DFT results

| Crystal | Space group | Case | Method | Remark | Result |
|---|---|---|---|---|---|
| γ-GdH3 | - | neutral hydrogen vacancy defect (Vac_H) (12-fold site), 24 atoms per supercell | r2SCAN | - | mean density of states in a window of roughly ±0.4 eV centred on E_F 0.041 states/eV per atom; net magnetic moment of the simulation cell (spin only) 42.99 Bohr magnetons; largest single-site spin moment (m_max) 6.860 Bohr magnetons |
| AgCoCl3 | Cmc21 | freestanding sheet, 1L | r²SCAN+D3(BJ) | not the ground state | theoretical E_gap 1.42 eV |
| Pd2NiSb6 | P-31m | - | BEEF-vdW | doubtful: it includes the strain energy of another functional's geometry | E_form -0.17 eV per atom |
| TiTaNi2Si2(010) surface | Amm2 | 3.9 Å slab | r2SCAN | - | mean density of states in a window of roughly ±0.2 eV centred on E_F 0.993 states/eV per atom |